Calculated properties

cubic Ca2Sn (space group Fm-3m), -1% uniaxial strain along [001]
functional: DD-RSH-CAM
computed E<sub>g</sub>^dir: 1.104 eV
lab value: unstrained Ca2Sn (Pnma): band gap = 0.9 eV (298 K, from conductivity slope or optical absorption edge, not stated which)

TiMnRhGe (space group F-43m), +1.6% isotropic strain within the (001) plane
functional: PBEsol
remark: doubtful: the gap is so narrow that the bands may be crossed or inverted
computed E<sub>g</sub>^dir: 0.049 eV

Mg<sub>3</sub>Zn<sub>3</sub>S<sub>4</sub>Te<sub>2</sub> (space group P3m1)
functional: rev-vdW-DF2
remark: doubtful: the gap is so narrow that the bands may be crossed or inverted
computed E<sub>g</sub>^dir: 0.099 eV

CuC<sub>2</sub>NH<sub>2</sub>Br (space group P-1), +1.2% isotropic strain within the (010) plane
functional: HSE06+D3(BJ)
computed E<sub>g</sub>^dir: 2.472 eV